Calculated properties

At the ωB97X-D3(BJ) level, the reactant complex (RC) for the ligand-exchange reaction RhCl3 + SiH2Cl2 → RhHCl2 + SiHCl3 in the gas phase (spin multiplicity 1) shows a Rh-Si distance (additional bond between the two reactants) of 2.43 Å, a Rh-Si Mayer bond order (additional bond between the two reactants) of 0.47, a Rh-Cl distance (additional bond between the two reactants) of 2.54 Å, a Rh-Cl Mayer bond order (additional bond between the two reactants) of 0.35 and a total Hirshfeld charge on the first reactant's atoms of -0.22 e.
At the r²SCAN+rVV10//rev-vdW-DF2 level, the Si3H8* + I* → SiH3SiH2SiH2* + HI* step on Si-terminated Mo3Si(110) bearing an I precoverage of 5.9 atoms per nm² (supercell area of 1.35 nm²) (remark: not checked against measurements; it may split as it lands) shows a reaction energy (each species adsorbed separately) of 0.44 eV.
At the rev-vdW-DF2//r²SCAN+rVV10 level, the etch step (*O)2SiF2 + HCl(g) + NH3(g) → (*O)SiClF2 + *OH + NH3(g) (HCl breaking the Si-O back bond, with NH3 as the proton's relay; once the site has reacted with 1 HF) on a-SiO2 with 4.1 surface OH sites per nm² (1.45 nm² slab cell, reaction at the Si with starting bonds of 1.57 and 1.58 Å to F and 1.60 and 1.61 Å to O, of which the 1.61 Å one is cleaved) (remark: not checked against measurements; one patch of a glass that a learned potential made; one site of one small amorphous model; the product is barely a minimum; the surface is metastable, as it has a lower form) shows a reaction energy (from the separated reactants to the adsorbed products, before desorption) of -0.70 eV and a desorption energy of the gaseous product of 0.59 eV.
According to r²SCAN, an O atom (bonded to 2 In and 2 Zn; 2.84 Å from the defect) at an O vacancy with one H 2.4 Å away (charge -1; as H on metal; the missing O was bonded to 2 In and 2 Zn; the metals nearest to the vacant site are In at 1.8 Å, Zn at 2.2 Å, In at 2.4 Å, Zn at 2.4 Å and Zn at 3.5 Å) in amorphous In-Zn mixed oxide with a molar In-to-Zn ratio of 1:2 (remark: such values missed their lab check; a learned potential made the glass; it may ionize in a larger cell; metals trap two of the electrons, and in HSE06 such forms are almost never as stable as charge +1) has a quadrupole coupling C_Q of ¹⁷O of -2.31 MHz and a field-gradient asymmetry η of 0.44.
According to ωB97X-D3(BJ), the protolysis transition state (TaI5 + CH3CH(CH3)OH → Ta(CH3CH(CH3)O)I4 + HI, gas phase) (on the singlet potential energy surface) has a H-I distance (forming bond) of 1.74 Å and a H-I Mayer bond order (forming bond) of 0.72.
At the r²SCAN level, palladium in an interstitial position in V2N (divanadium nitride) in No. 162 shows a Bader charge of Pd of -1.38 e, a magnetic moment of Pd of 0 μB, a relaxation volume of 19.7 Å³ and a shortest Pd-V distance of 2.24 Å.
At the r²SCAN level, an O atom (bonded to 4 In; 3.03 Å from the defect) at an O vacancy (charge 0; the missing O was bonded to 2 In and 1 Zn; nearest metals Zn at 1.7 Å, In at 2.1 Å, In at 2.5 Å, Zn at 2.7 Å and In at 3.0 Å) in amorphous In-Zn mixed oxide with a molar In-to-Zn ratio of 5:1 (remark: not checked against measurements; a learned potential made the glass; it may ionize in a larger cell; with the core hole its sign may differ) shows an initial-state O 1s binding-energy shift (relative to its element's mean in the defect-free film) of -0.21 eV and an initial-state O 1s binding-energy shift (relative to the same atom without the defect) of 0.05 eV.
At the r²SCAN level, an O atom (bonded to 2 In and 2 Zn; to 2 In and 1 Zn without the defect; 3.83 Å from the defect) at interstitial H (charge +1; as a hydroxyl; nearest metals Zn at 2.3 Å, Zn at 2.4 Å, Zn at 2.5 Å, Zn at 2.8 Å and In at 3.3 Å) in amorphous In-Zn mixed oxide with a molar In-to-Zn ratio of 1:3 (remark: such values missed their lab check; a learned potential made the glass; includes a lasting rearrangement of the glass; the sign means little, as η is near 1) shows a quadrupole coupling C_Q of ¹⁷O of -2.83 MHz and a field-gradient asymmetry η of 0.96.
At the optB88-vdW on rev-vdW-DF2 geometries level, an ordered monolayer of the carboxylic acid C11H5F17O2 (R-COOH → RCOO* + ½ H2, R = 1H,1H,2H,2H-perfluorodecyl) on bare Ti(0001) (remark: this kind of calculation missed its lab check; r2SCAN+rVV10's magnetism here may be an artefact; at one density or more, a carboxylate has bent over, and binds through its carbon too; at one density or more, without spin, though the layer may be magnetic) shows a packing density with the lowest energy per molecule (out of 2.25, 2.69 and 3.37) of 2.69 molecules/nm².
According to ωB97M-V/SMD//B3LYP-D4, W-O acid hydrolysis TS with H3O⁺ in water, WO2(OH)-OWO2OH cluster model of WO3 (no further explicit waters, etchant at 1 mol/L, hydrolysis; at this point: W-O breaks) has a W-O Wiberg bond order (bond to the leaving group) of 0.04, an intrinsic atomic orbital charge on the central W of 2.24 e and an intrinsic atomic orbital charge on the leaving O of -0.70 e.
At the rev-vdW-DF2 level, SiH2I2* → SiH2I* + I* on the Si-terminated NbSi2(10-12) surface with 7.8 CH3/nm² preadsorbed (supercell area of 1.53 nm²) (remark: this method missed its lab check on clean surfaces' barriers; the saddle has no imaginary mode on a rigid slab; the surface itself rearranges; the layer rearranges into a higher form than its reference, and a lower one may exist; may include a further rebuilding of the surface; any barrier to entering the layer is left out; an earlier saddle may be higher) shows an energy of the transition state relative to the gas-phase reactant of 0.46 eV.
At the harmonic transition-state theory on optB88-vdW//rev-vdW-DF2 level, the reaction MoH2(EtCp)2* + O* → MoH2(EtCp)* + cyclo[C(CH2CH3)(O)CHCHCHCH]* on Mo(110) precovered with 9.1 O per nm² (supercell area of 1.75 nm²) (remark: the same calculation in rev-vdW-DF2 missed its lab check on clean surfaces' barriers; an adsorbate's ring lies on the surface, and has nearly left its metal; the barrier may be too low, as DFT didn't follow the whole path; DFT didn't follow the whole path; may be too fast, as any rise to the separated fragments isn't counted) shows a log10 of the forward rate constant in s⁻¹ (200 °C, per site at unit coverages) of -8.5, a log10 of the forward rate constant in s⁻¹ (300 °C, per site at unit coverages) of -5.0 and a log10 of the forward rate constant in s⁻¹ (400 °C, per site at unit coverages) of -2.5.
At the HSE06 on r²SCAN geometries level, rutile GeO2 (P42/mnm) with Sn on 4.17% of the Ge sites (1.5×10²¹ cm⁻³) (periodic array of neutral dopants, at the undoped r2SCAN lattice, no spin-orbit coupling) (remark: not checked against measurements) shows a band velocity relative to the undoped band's (corrected for the array's band folding, conduction band, at the level that one electron per dopant would reach) of 0.99, a spectral weight kept by the unfolded band (conduction band, at the level that one electron per dopant would reach) of 99 %, a share of the band on Sn (conduction band, at the level that one electron per dopant would reach) of 1.6 % and a share of the band on the replaced atom before doping (conduction band, at the level that one electron per dopant would reach) of 2.4 %.
According to PBEsol, polar orthorhombic (Pca21) ZrO2 ((101) film at 0% biaxial strain, uniform polarization reversal through the tetragonal structure) (remark: not checked against measurements) has a switching barrier of 42.7 meV per formula unit and a spontaneous polarization (half the charge switched along c) of 54.5 μC/cm².
According to transition-state theory with Eckart tunneling on PW6B95-D3(BJ)//ωB97X-D3(BJ), the gas-phase abstraction Rh(MeCp)(chd) + Br → Rh(cyclo[C(CH2)CHCHCHCH])(chd) + HBr (chd: 1,3-cyclohexadiene) (remark: not checked against measurements) has a log10 of the rate constant in cm³ molecule⁻¹ s⁻¹ (100 °C, high-pressure limit) of -10.9, a log10 of the rate constant in cm³ molecule⁻¹ s⁻¹ (200 °C, high-pressure limit) of -11.3, a log10 of the rate constant in cm³ molecule⁻¹ s⁻¹ (300 °C, high-pressure limit) of -11.6 and a log10 of the rate constant in cm³ molecule⁻¹ s⁻¹ (400 °C, high-pressure limit) of -11.7.
According to r²SCAN, boron in an interstitial position in Ta2C (tantalum hemicarbide) in No. 164 (competing low-energy geometry, B_C plus the kicked-out C in an off-lattice position, B coordination: 6 Ta + 1 C, d(B–nearest ideal C site) = 0.11 Å) has a Bader charge of B of -1.53 e and a Bader volume of B of 10.6 Å³.
According to DD-PBE0 on HSE06 geometries, a hydrogen–boron defect pair (H_i–B_N) in h-boron nitride in No. 194 (at the measured lattice, charge 0, spin 1/2, about Cs symmetry, nucleus: N with 3 B at 1.43 to 1.46 Å, 2.66 Å from the atom with the most spin, mean of 2 alike) has an isotropic ¹⁴N hyperfine coupling a of 2.90 MHz, an axial ¹⁴N hyperfine coupling b (A∥ = a + 2b) of 1.67 MHz, a quadrupole coupling eQVzz/h of ¹⁴N of 0.44 MHz and a net spin on the atom (in its Voronoi cell) of 0.020 electrons.
At the DD-PBE0 on HSE06 geometries level, calcium substituting for hafnium in monoclinic hafnium oxide (charge -1, spin 1/2, about C1 symmetry, nucleus: Ca with 7 O at 2.20 to 2.41 Å, part of the defect, 2.28 Å from the atom with the most spin) (remark: this charge is never the stable one) shows a quadrupole coupling eQVzz/h of ⁴³Ca of -1.72 MHz and a net spin on the atom (in its Voronoi cell) of -0.002 electrons.
According to r²SCAN, BaZrO3 in Pm-3m (cubic perovskite structure, in tension along [111], other stresses relaxed) has a strain energy (at 1% tensile strain) of 1.1 meV/atom, a strain energy (at 2.5% tensile strain) of 6.4 meV/atom and a strain energy (at 5% tensile strain) of 25.0 meV/atom.
At the r²SCAN level, an O atom (bonded to 3 In and 1 Ga; 3.21 Å from the defect) at an O vacancy (charge 0; the missing O was bonded to 2 In and 2 Ga; nearest metals In at 1.7 Å, Ga at 1.7 Å, In at 2.1 Å, Ga at 2.9 Å and Ga at 3.6 Å) in amorphous In-Ga mixed oxide with a molar In-to-Ga ratio of 2:1 (remark: such values missed their lab check; a learned potential made the glass; includes a lasting rearrangement of the glass) shows a quadrupole coupling C_Q of ¹⁷O of 2.95 MHz and a field-gradient asymmetry η of 0.55.
At the PBEsol level, polar orthorhombic (Pca21) ZrO2 with Nd on 6.25% of the cation sites and compensating vacancies on 1.56% of the O sites ((111) film at +2% biaxial strain, one quasi-random Zr30Nd2O63 cell, uniform polarization reversal with oxygen crossing the cation planes, through Pbcm) (remark: the same calculation in r2SCAN+rVV10 missed its lab check; real films switch at far lower fields) shows an intrinsic coercive field from the path's steepest slope (forward) of 16.5 MV/cm and an intrinsic coercive field from the path's steepest slope (backward) of 15.3 MV/cm.
At the r²SCAN on rescaled PBEsol geometries level, a free-standing (100) slab, 1.21 nm thick, of Ni (nickel) in No. 225 (7-layer slab at 300 K, current in the [001] direction) (remark: not checked against measurements) shows a ballistic conductance per width (Fermi level shifted by -0.2 eV) of 21.9 G₀/nm, a ballistic conductance per width (Fermi level shifted by -0.1 eV) of 23.2 G₀/nm, a ballistic conductance per width (Fermi level shifted by +0.1 eV) of 25.6 G₀/nm and a ballistic conductance per width (Fermi level shifted by +0.2 eV) of 23.2 G₀/nm.
At the RPBE on r²SCAN geometries level, Fe_i migration in TaSi2 (tantalum disilicide) in No. 180 (remark: not checked against measurements) shows a migration barrier (along [001]) of 2.54 eV, a migration barrier (in all three dimensions) of 2.62 eV and a solution energy at the highest saddle (against bulk Fe) of 4.04 eV.
According to HISS, a vacancy–silicon defect pair (v_N–Si_Al) in AlN (aluminum nitride) (overall spin moment 1 μB when the defect charge is +1, 0 μB when it is 0) (remark: this method missed its lab check) has a transition level above valence band (+1/0) of 4.31 eV and a transition level below conduction band (+1/0) of 2.30 eV.
At the HSE06-D3(BJ)//r²SCAN+rVV10 with a CCSD(T) cluster correction level, the reaction Cl(g) + H* → HCl(g) (abstraction by a radical) at a surface Si atom on H-covered 4H-SiC(0001) (0.98 nm² cell) (remark: r2SCAN+rVV10 missed its lab check on barriers; no saddle was found) shows an overall barrier (largest rise from any state to a later one, desorption included) of 0.15 eV.
According to HSE06, a fluorine–silver defect pair (F_O–Ag_Zn) in ZnO (zinc oxide) (charge +1, spin 1/2, about Cs symmetry, nucleus: O with 3 Zn at 1.94 to 1.99 Å and 1 Ag at 2.05 Å, 2.05 Å from the atom with the most spin, mean of 2 alike) has a net p spin on the atom (in its PAW sphere) of 0.118 electrons.
At the r²SCAN+rVV10 level, the reaction Ta-O + CH3OH → Ta-OCH3 + H-O of one molecule with one Ta-O bond in amorphous Ta2O5 (at one 1.97 Å bond picked for a low transition state and for a low product, with the attacked Ta bonded to 6 O, and the leaving O to 2 Ta at an angle of 171° to the bond, with the molecule beside it, before it reacts) (remark: a learned potential made the glass; other bonds change too) shows a distance from the attacked Ta to the leaving O of 2.00 Å, a distance from the attacked Ta to the molecule's O of 2.40 Å, a distance from the molecule's O to the transferred H of 1.00 Å and a distance from the leaving O to the transferred H of 2.26 Å.
At the DD-r²SCAN level, a hydrogen–indium defect pair (H_i–In_Ga) in GaN (gallium nitride) (lowest-energy configuration for each charge state) (remark: not checked against measurements) shows a relaxation volume (charge +1, Fermi level at the valence band top) of 10.4 Å³, a relaxation volume (charge +1, Fermi level at the conduction band bottom) of 16.4 Å³, a slope of the formation energy with tensile biaxial strain in the (001) plane (charge +1, Fermi level at the valence band top) of -220 meV/%, a slope of the formation energy with tensile strain under uniaxial stress along [100] (charge +1, Fermi level at the valence band top, minimum over orientations) of -106 meV/% and a slope of the formation energy with tensile strain under uniaxial stress along [100] (charge +1, Fermi level at the valence band top, maximum over orientations) of -58 meV/%.
At the PBEsol on r²SCAN geometries level, Rh_i in amorphous Na2Si2O5 (in charge state +3, EF = (E_VBM + E_CBM)/2, averaged over the most favourable site per cell) (remark: not checked against measurements; a learned potential made the glass) shows a solution energy (against bulk Rh) of 5.20 eV and a solution energy (against a free Rh atom) of -1.47 eV.
At the LAK on r²SCAN geometries level, a Zn atom (bonded to 4 O; 2.51 Å from the defect) at interstitial H (charge -1; as H on metal; nearest metals In at 1.8 Å, Ga at 1.9 Å, Zn at 2.5 Å, Zn at 3.2 Å and In at 3.3 Å) in amorphous In-Ga-Zn-O (In:Ga:Zn = 2:1:3) (remark: such values missed their lab check; a learned potential made the glass; usually not the lowest form at this charge; includes a lasting rearrangement of the glass) shows a quadrupole coupling C_Q of ⁶⁷Zn of 22.8 MHz.
According to r²SCAN with semicore states, an O atom (bonded to 1 In and 3 Ga at 1.92 to 2.43 Å) in amorphous In-Ga-Zn-O (In:Ga:Zn = 2:3:1) (sample 6, generated by quenching, no defect introduced) (remark: such values missed their lab check; a learned potential made the glass) has a quadrupole coupling C_Q of ¹⁷O of 2.67 MHz.
According to RPBE + defect scattering theory, a vacancy–nitrogen defect pair (v_Al–N_i) in Al3Zr (zirconium trialuminide) in No. 139 (Al vacancy at Wyckoff 4c, D0_23 structure) (remark: not checked against measurements) has a residual resistivity in the dilute limit (averaged over directions) of 27.2 μΩ cm per at.%.